Relaxed structures from a DFT study of the aqueous cleavage of the Ti-N bond of Ti(OOH)(OH)2-NHTi(OH)3 (a cluster model of titanium nitride in peroxide) by acid hydrolysis with H3O⁺; 3 further explicit waters, hydrolysis

They can include metastable forms and fragments. Learned potentials proposed many of the starting structures.

The products' complex (16 H, 1 N, 11 O and 2 Ti atoms, charge +1, singlet), relaxed in B3LYP-D4 in a continuum of water:
30
pbc="F F F"
O -1.927 -3.207 -0.113
O -0.801 -3.907 0.44
Ti -0.918 -2.136 1.035
O 0.877 -2.794 2.051
O -1.849 -2.283 2.616
N 2.105 2.272 -1.908
Ti 0.046 2.038 -1.031
O 0.971 1.728 0.565
O -0.249 3.705 -1.709
O -1.631 1.793 -0.193
O -0.071 -0.314 1.904
O -0.104 0.53 -2.083
O -2.241 -0.697 0.261
O 0.48 -1.549 -0.497
H -1.995 0.275 0.131
H 1.432 -3.456 1.608
H -1.411 -2.389 3.475
H 2.624 3.069 -1.529
H 0.35 0.424 1.376
H 0.072 0.469 -3.035
H 1.927 1.855 0.662
H 2.061 2.409 -2.922
H 0.244 -0.832 -1.147
H 0.415 4.347 -2.003
H -0.671 0.115 2.532
H 2.682 1.441 -1.752
H -2.763 -0.96 -0.513
H -1.953 2.399 0.494
H 0.836 -2.288 -1.014
H 1.461 -2.058 2.299

The reactants' complex (16 H, 1 N, 11 O and 2 Ti atoms, charge +1, singlet), relaxed in B3LYP-D4 in a continuum of water:
30
pbc="F F F"
O 0.501 -1.906 1.482
O -0.724 -1.813 2.22
Ti -0.525 -0.158 1.321
O -1.015 1.887 0.966
O 0.633 0.69 2.963
N 1.157 0.392 0.199
Ti 0.87 0.594 -1.902
O 2.283 1.257 -2.44
O -0.399 2.025 -1.493
O 0.96 -1.321 -2.137
O 0.139 -3.222 -0.57
O -2.112 0.272 2.715
O -1.593 -0.525 -0.09
O -0.313 0.496 -3.759
H 0.325 -2.545 0.624
H -0.521 2.528 1.501
H 1.596 0.566 2.983
H 1.923 -0.265 0.365
H -0.799 2.083 -0.02
H -0.213 2.904 -1.855
H 0.451 -2.524 -1.238
H -0.55 1.342 -4.174
H 1.492 1.301 0.532
H 0.757 -3.966 -0.644
H -2.334 1.206 2.865
H -2.116 -0.165 3.582
H 1.727 -1.651 -2.629
H -1.951 0.07 -0.767
H 0.036 -0.067 -4.469
H 0.317 0.516 3.866

The reactants' complex (16 H, 1 N, 11 O and 2 Ti atoms, charge +1, singlet), relaxed in B3LYP-D4 in a continuum of water:
30
pbc="F F F"
O -1.341 0.31 2.018
O -2.414 -0.591 1.609
Ti -0.857 -1.442 0.997
O 2.519 -1.25 -1.276
O -1.442 -3.087 0.577
N -0.906 -0.548 -0.856
Ti -0.432 1.52 -1.279
O -1.427 1.833 -2.542
O 1.395 1.385 0.435
O -1.434 2.078 0.272
O -0.497 -2.196 3.05
O 0.618 3.42 -1.387
O 1.049 -1.247 1.001
O 1.232 0.752 -2.361
H -1.408 1.117 1.331
H 2.406 -2.078 -1.768
H -2.199 -3.647 0.809
H -1.859 -0.677 -1.211
H 0.718 3.818 -2.268
H 1.143 1.913 1.207
H 2.001 -1.366 -0.439
H -0.25 -1.526 3.709
H -0.312 -1.117 -1.469
H -1.241 -2.685 3.44
H 1.499 3.439 -0.977
H -2.323 2.442 0.146
H 1.374 0.446 0.748
H 1.561 -1.548 1.767
H 1.758 -0.027 -1.986
H 1.068 0.555 -3.297
